gas-phase reaction Co(CF3)(CO)4 → Co(CO)4 + CF3 by PBE0-D3(BJ) → bond dissociation enthalpy at 298 K 186.1 kJ/mol, reaction entropy at 298 K and 1 bar 201 J/(mol K)
gas-phase reaction ScCp2(NMe2) → ScCp2 + NMe2 by PBE0-D3(BJ) (remark: not checked against measurements) → bond dissociation enthalpy at 298 K 299.7 kJ/mol, reaction entropy at 298 K and 1 bar 218 J/(mol K)
gas-phase reaction Hf(NMe2)(OH)3 → Hf(OH)3 + NMe2 by CCSD(T)//PBE0-D3(BJ) (remark: not checked against measurements) → bond dissociation enthalpy at 298 K 381.1 kJ/mol
gas-phase reaction ScCl3(OH2) → ScCl3 + H2O by CCSD(T)//PBE0-D3(BJ) (remark: not checked against measurements) → bond dissociation enthalpy at 298 K 126.3 kJ/mol
gas-phase reaction InCl2(NCO) → InCl2 + NCO by ωB97M-V//PBE0-D3(BJ) (remark: not checked against measurements) → bond dissociation enthalpy at 298 K 340.8 kJ/mol, Gibbs energy of reaction at 298 K and 1 bar 294 kJ/mol, Gibbs energy of reaction at 500 K and 1 bar 260 kJ/mol, Gibbs energy of reaction at 700 K and 1 bar 226 kJ/mol
gas-phase reaction PCl2(NMe2) → PCl2 + NMe2 by r2SCAN-D4//PBE0-D3(BJ) (remark: not checked against measurements) → bond dissociation enthalpy at 298 K 273.4 kJ/mol
the gas-phase reaction Rh(MeCp)(C4H6) → Rh(C4H6) + MeCp, C4H6: butadiene by CCSD(T)//PBE0-D3(BJ) (remark: not checked against measurements) → bond dissociation enthalpy at 298 K 458.0 kJ/mol
gas-phase reaction GeH2(OMe2) → GeH2 + Me2O by PBE0-D3(BJ) (remark: not checked against measurements) → bond dissociation enthalpy at 298 K 69.4 kJ/mol, reaction entropy at 298 K and 1 bar 133 J/(mol K)
the gas-phase reaction GaHI2 → GaHI + I by ωB97M-V//PBE0-D3(BJ) (remark: not checked against measurements) → bond dissociation enthalpy at 298 K 280.4 kJ/mol, Gibbs energy of reaction at 298 K and 1 bar 240 kJ/mol, Gibbs energy of reaction at 500 K and 1 bar 212 kJ/mol, Gibbs energy of reaction at 700 K and 1 bar 184 kJ/mol
gas-phase reaction GeMe3Br → GeMe2Br + Me by r2SCAN-D4//PBE0-D3(BJ) → bond dissociation enthalpy at 298 K 305.4 kJ/mol
gas-phase reaction Sc(hmds)3 → Sc(hmds)2 + hmds, hmds: bis(trimethylsilyl)amido by ωB97M(2)//PBE0-D3(BJ) (remark: not checked against measurements) → bond dissociation enthalpy at 298 K 484.8 kJ/mol
gas-phase reaction Si(NEtMe)4 → Si(NEtMe)3 + NEtMe by PBE0-D3(BJ) (remark: not checked against measurements) → bond dissociation enthalpy at 298 K 390.4 kJ/mol, reaction entropy at 298 K and 1 bar 218 J/(mol K)
gas-phase reaction AsH2(iBu) → AsH2 + iBu by ωB97M(2)//PBE0-D3(BJ) → bond dissociation enthalpy at 298 K 263.1 kJ/mol
the gas-phase reaction Mo(NtBu)2(StBu)2 → Mo(NtBu)2(StBu) + StBu by PBE0-D3(BJ) (remark: not checked against measurements) → bond dissociation enthalpy at 298 K 335.7 kJ/mol, reaction entropy at 298 K and 1 bar 212 J/(mol K)
gas-phase reaction Ti(allyl)Cl3 → TiCl3 + allyl by r2SCAN-D4//PBE0-D3(BJ) (remark: not checked against measurements) → bond dissociation enthalpy at 298 K 179.1 kJ/mol
the gas-phase reaction SeCl(hmds) → SeCl + hmds, hmds: bis(trimethylsilyl)amido by r2SCAN-D4//PBE0-D3(BJ) (remark: not checked against measurements) → bond dissociation enthalpy at 298 K 260.9 kJ/mol